AlN, Mo incorporated on the Al sublattice, charge 0, spin 1/2, about Cs symmetry, nucleus: N with 3 Al at 1.87 to 1.89 Å and 1 Mo at 1.98 Å, 1.98 Å from the atom with the most spin, mean of 2 alike / r2SCAN on HSE06 geometries (remark: the ground state is unsure; in a test radical the isotropic part was over 25% off the all-electron value) / isotropic ¹⁴N hyperfine coupling a: 1.39 MHz / axial ¹⁴N hyperfine coupling b (A∥ = a + 2b): 2.21 MHz
GaN, Sr incorporated on the Ga sublattice, charge 0, spin 1/2, about Cs symmetry, nucleus: N with 3 Ga at 1.96 to 1.98 Å and 1 Sr at 2.32 Å, with the most spin / DD-PBE0 on HSE06 geometries / isotropic ¹⁴N hyperfine coupling a: 27.6 MHz / axial ¹⁴N hyperfine coupling b (A∥ = a + 2b): 35.7 MHz / quadrupole coupling eQVzz/h of ¹⁴N: 3.54 MHz / net spin on the atom (in its Voronoi cell): 0.747 electrons
hexagonal BN, Si-Al pair (Si_B–Al_B), at the measured lattice, charge 0, spin 1/2, about C1 symmetry, nucleus: N with 3 B at 1.44 to 1.45 Å, 3.76 Å from the atom with the most spin / PBEsol on HSE06 geometries / isotropic ¹⁴N hyperfine coupling a: 2.81 MHz / axial ¹⁴N hyperfine coupling b (A∥ = a + 2b): 0.48 MHz / quadrupole coupling eQVzz/h of ¹⁴N: 0.15 MHz / net spin on the atom (in its Voronoi cell): 0.015 electrons
Si2N2O (space group Cmc21), P-C pair (P_Si–C_N), charge +1, spin 1/2, about C1 symmetry, nucleus: N with 3 Si at 1.71 to 1.74 Å, 2.84 Å from the atom with the most spin / DD-PBE0 on HSE06 geometries / isotropic ¹⁴N hyperfine coupling a: 5.65 MHz / axial ¹⁴N hyperfine coupling b (A∥ = a + 2b): 1.59 MHz / quadrupole coupling eQVzz/h of ¹⁴N: -2.19 MHz / net spin on the atom (in its Voronoi cell): 0.028 electrons
beta-Si3N4 (space group P63/m), Re incorporated on the Si sublattice, charge 0, spin 1/2, about Cs symmetry, nucleus: N with 2 Si at 1.69 to 1.71 Å and 1 Re at 1.92 Å, 1.92 Å from the atom with the most spin, mean of 2 alike / HSE06 / isotropic ¹⁴N hyperfine coupling a: 0.21 MHz / axial ¹⁴N hyperfine coupling b (A∥ = a + 2b): 5.05 MHz / quadrupole coupling eQVzz/h of ¹⁴N: -1.45 MHz / field-gradient asymmetry η: 0.16 / net spin on the atom (in its Voronoi cell): 0.094 electrons / net s spin on the atom (in its PAW sphere): 0.001 electrons